First-principles data

Compound	Symmetry	Functional	Result
KNa₂CuF₈	P-1	DFT-r2SCAN	mean electron mass 17.00 m_e
K₂SnF₆·H₂O	Fddd	DFT-r2SCAN	nearest neighbours (O–H) 0.96 Å; nearest neighbours (Sn–F) 1.97 Å; nearest neighbours (K–F) 2.61 Å
RbCaVS4	P21/m	r2SCAN+rVV10	energy above hull 4 meV/atom; cohesive energy 4.45 eV/atom; density 2.78 g/cm³
Co₄B₂S₆O₂₅	P-1	r2SCAN+U	field gradient Vzz (B) -0.91 ×10²¹ V/m²; field gradient's asymmetry (B) 0.03; quadrupole coupling size (B) 0.894 MHz; highest NQR line (B) 0.447 MHz
Mg₅Ta₃N₈	R-3m	DFT-r2SCAN	mean Bader basin volume (Mg) 4.6 Å³; mean Bader basin volume (Ta) 9.8 Å³; mean Bader basin volume (N) 14.1 Å³
Cs2Li2NpSe4	C2/m	r2SCAN+rVV10	mean Bader charge (Cs) 0.78 e; mean Bader charge (Li) 0.87 e; mean Bader charge (Np) 1.92 e; mean Bader charge (Se) -1.30 e
BaAg2In2	I4/mmm	DFT-r2SCAN	field gradient Vzz (In) 0.61 ×10²¹ V/m²; field gradient's asymmetry (In) 0.00; quadrupole coupling size (In) 11.3 MHz; highest NQR line (In) 1.88 MHz
PbPd₂O₄	I4₁/a	DFT-r2SCAN	electrons per atom (filled shells, Pb 6s) 1.4; band centre from the Fermi level (filled shells, Pb 6s) -7.14 eV; electrons per atom (filled shells, Pb 6p) 0.9; band centre from the Fermi level (filled shells, Pb 6p) -4.85 eV; electrons per atom (filled shells, Pd 4d) 8.4; band centre from the Fermi level (filled shells, Pd 4d) -3.06 eV
Zn₂Fe₃CrO₈	R-3m	r2SCAN+U	gap slope with pressure -8.2 meV/GPa; calculated gap slope with log volume 1.53 eV; calculated least direct gap slope with log volume 1.23 eV; log moment slope with log volume 0.09; hydrostatic bulk modulus 188 GPa
C₁₂H₁₀MnN₂O₆	C2/c	r2SCAN+rVV10	Curie Weiss temperature -4.5 K
BiZnCrO5	P21/c	r2SCAN+U	nearest neighbours (Cr–O) 1.66 Å; nearest neighbours (Zn–O) 1.98 Å; nearest neighbours (Bi–O) 2.19 Å
Mg₃ZrNi₈	P3m1	DFT-r2SCAN	states at the Fermi level per eV per atom of its element (Zr 4d) 0.68; states at the Fermi level per eV per atom of its element (Ni 3d) 0.83